First-principles data

| Crystal | Space group | Case | Theory | Remark | Substitution energy E$_{sub}$ [eV] |
|---|---|---|---|---|---|
| trigonal HgSe$_2$Zn | P3m1 | $\mathrm{Ga_{Zn}}$ (site 2 of 2), 1 of 8 replaced | PBE | - | 0.67 |
| trigonal HgSeTeZn | P3m1 | $\mathrm{Sb_{Te}}$, 1 of 9 replaced | SevenNet-0 (machine-learned potential) | - | 0.42 |
| rhombohedral Sr$_2$NCl (strontium nitride chloride) | R$\bar{3}$m | $\mathrm{C_{N}}$, 1 of 7 replaced | PBE | - | 3.59 |
| RbSn₂AsBr₂ | P6̄m2, #187 | S substituting for Br (SBr), 1 out of 8 | LDA | doubtful: it includes the strain energy of another functional's geometry | 1.29 |
| SrPd3O4 | Pm-3n | F substituting for O, 1 in 16 | PBEsol | - | -0.09 |
| hexagonal AlMg$_6$Sn | P$\bar{6}$m2 | $\mathrm{In_{Mg}}$ (site 2 of 2), 1 of 18 replaced | SevenNet-0 (machine-learned potential) | - | 0.02 |
| trigonal MoS$_3$SeW | P3m1 | $\mathrm{Nb_{W}}$ (site 1 of 2), 1 of 6 replaced | PBE+D3(BJ) | - | -0.65 |
| cubic Al$_{12}$Mg$_{16}$Sc | I$\bar{4}$3m | $\mathrm{Ag_{Mg}}$ (16-fold site), 1 of 16 replaced | LDA | doubtful: it includes the strain energy of another functional's geometry | -0.06 |
| TaNbO5 | Pm | W substituting for Nb, 1 in 4 | AM05 | doubtful: it includes the strain energy of another functional's geometry | 1.81 |
| trigonal CSi$_5$ | P3m1 | $\mathrm{B_{Si}}$ (site 2 of 5), 1 of 20 replaced | SevenNet-l3i5 (machine-learned potential) | - | -0.35 |
| hexagonal CaClF | P6$_3$/mmc | $\mathrm{Sc_{Ca}}$, 1 of 8 replaced | PET-OMat-S (machine-learned potential) | - | 1.84 |
| fergusonite yttrium niobate | C2/c | $\mathrm{Ta_{Nb}}$, 1 of 4 replaced | LDA | doubtful: it includes the strain energy of another functional's geometry | -0.69 |
| hexagonal AlGa$_2$N$_3$ | P6$_3$mc | $\mathrm{Si_{Ga}}$ (site 1 of 2), 1 of 12 replaced | PBE+D3(BJ) | doubtful: it includes the strain energy of another functional's geometry | 0.43 |
| cubic As$_3$Ga$_4$P | P$\bar{4}$3m | $\mathrm{S_{P}}$, 1 of 4 replaced | SCAN | doubtful: it includes the strain energy of another functional's geometry | 0.61 |
| Sc2InN3 | P-3m1 | Si substituting for In, under +3% of biaxial strain in the (0001) plane ({111} on the underlying cubic axes), 1 in 4 | revPBE | doubtful: it includes the strain energy of another functional's geometry | 0.05 |
| monoclinic Ge$_5$Si$_3$Sn$_2$ | Cm | $\mathrm{Ga_{Sn}}$ (site 1 of 2), 1 of 6 replaced | rVV10 | doubtful: it includes the strain energy of another functional's geometry | -0.33 |
| Zr2Au | I4/mmm | Ag substituting for Au, 1 in 9 | PBE | - | 0.91 |
| reidite (zirconium silicate) | I4$_1$/a | $\mathrm{Hf_{Zr}}$, 1 of 4 replaced | PBEsol | doubtful | -0.36 |
| orthorhombic N$_3$Sc$_2$Y | Pmmm | $\mathrm{Pb_{Y}}$, 1 of 4 replaced | SevenNet-0 (machine-learned potential) | - | 5.42 |
| monoclinic Ge$_3$N$_8$Zr$_3$ | C2 | $\mathrm{Ga_{Ge}}$ (site 2 of 2), 1 of 6 replaced | LDA | doubtful: it includes the strain energy of another functional's geometry | 0.74 |
| triclinic C$_4$MoNbZr$_2$ | P$\bar{1}$ | $\mathrm{B_{C}}$ (next to 2 Mo, 1 Nb and 3 Zr), 1 of 16 replaced | PBE | - | 0.19 |
| cubic Ge$_3$N$_4$ (germanium nitride) | I$\bar{4}$3d | $\mathrm{Sb_{Ge}}$, 1 of 12 replaced | LDA | doubtful: it includes the strain energy of another functional's geometry | 3.37 |
| rhombohedral Ga$_5$InN$_6$ | R3 | $\mathrm{Si_{Ga}}$ (site 3 of 3), 1 of 10 replaced | PBEsol | - | -0.30 |
| Mg2ZnO3 | P-3m1 | In substituting for Mg (site 3 of 3), 1 in 16 | PET-OMat-S (machine-learned potential) | - | 4.53 |